DFT results

[HSE06-D3(BJ)//r2SCAN+rVV10] amorphous Al₂O₃ surface with 7.2 F atoms per nm², reaction [C5H15NSi]* + HfCl4 → [C5H15NSi]·HfCl4 at a full inhibitor layer of (dimethylamino)trimethylsilane (bound by SiMe3(NMe2) → SiMe3(NMe2)*; 0.9 per nm²), 1.11 nm² of surface per supercell (remark: not checked against measurements; one patch of a glass that a learned potential made; the slab has a lower form): saddle-point energy relative to the isolated reactants = 0.98 eV, reaction barrier from the adsorbed state = 2.47 eV, reaction energy to the adsorbed products, relative to the separated reactants = 0.10 eV, ΔE, separated reactants → separated products = 1.15 eV